Calculated properties

r2SCAN meta-GGA gives Al5P2Sb3 (space group Imm2) (remark: without LO-TO splitting) a highest zone-center phonon frequency of 423 cm⁻¹.
HSEsol gives Zn2Ag2Y (space group I4/mmm, no. 139) (+2.4% (110) biaxial strain) a theoretical band gap of 0.00 eV.
GGA-PBEsol gives ZB GaAs (+3.6% strain along the [111] axis, no transverse cell relaxation) an energy relative to the unstrained cell of 11.59 meV/atom and a uniaxial stress, positive in tension of 4.719 GPa.
DFT-LDA gives TaSe2 (space group R-3m) a density of states within about 0.2 eV of the Fermi level of 0.510 states/eV per atom and a mean Fermi velocity of 5.517 10⁵ m/s.
GGA-PBEsol gives Ga2InN3 (space group P3m1, no. 156) ((0001)-plane biaxial strain: +2.4%, cell clamped out of plane) an energy relative to the unstrained cell of 15.62 meV/atom and a mean in-plane stress, positive in tension of 8.421 GPa.
HSE06 hybrid DFT predicts that HgMn5S2Te4 (space group P3m1, no. 156) (remark: not the ground state) has a formation energy of -0.74 eV per atom.
Stillinger-Weber (force field) predicts that Hg4CdSeTe4 (space group R3m, no. 160) has a lowest optical phonon at the zone centre (negative if imaginary) of 23.29 cm⁻¹.
DFT-LDA gives PbSnCl2I2 (space group P-1, no. 2) a theoretical band gap of 2.02 eV.
SevenNet-l3i5 (machine-learned potential) predicts that Tl3TeBr (space group C2/m, no. 12) (-1.5% (100) biaxial strain) (remark: without LO-TO splitting) has a highest zone-center phonon frequency of 100 cm⁻¹.
r2SCAN+D3(BJ) gives GaBr2I (space group C2/m) a formation energy of -1.02 eV per atom.
PET-OMat-S (machine-learned potential) gives Cu8Pt3Ni (space group P-3m1, no. 164) (remark: without LO-TO splitting) a highest zone-center phonon frequency of 241 cm⁻¹.
evGW0@r2SCAN gives Y2S2Se (space group Immm, no. 71) (shear strain of +6.75% between the [010] and [100] directions) a theoretical smallest direct gap of 3.517 eV.
r2SCAN meta-GGA predicts that Al3Pt (space group P21/m, no. 11) has an electron-phonon coupling constant λ of 0.549 and an electrons' mean free path at 300 K of 7.624 nm.
LC-ωPBE gives Sr2ScNbO6 (space group R-3) (on the lattice of Sr2ScBiO6) (remark: without LO-TO splitting) a highest zone-center phonon frequency of 820 cm⁻¹.
HSE06 hybrid DFT gives NiCu (space group Pmma) (on the lattice of PtCu) a theoretical band gap of 0.00 eV.
r2SCAN+D3(BJ) gives Pd3TeS2Se3 (space group P3m1) a density of 7.084 g/cm³, a mean distance to the nearest neighbour of 2.510 Å, a lattice constant a of 3.740 Å, a lattice constant c of 14.47 Å and a mean distance from the Pd site to its 6 nearest neighbours of 2.515 Å.